Computed values

1. K2NiCl6 (space group Fm-3m): r2SCAN+rVV10 with independent particles and r2SCAN+rVV10's gap, where absorption reaches 1 per μm (remark: by direct transitions alone, 0.71 eV above the indirect gap) absorption onset (α = 1 μm⁻¹) 1.28 eV